Computed values

GGA-PBEsol run on tetragonal LuNi₂Si₂ (I4/mmm, no. 139), biaxially strained by -1% in the (001) plane finished: density of states within about 0.4 eV of the Fermi level = 0.620 states/eV per atom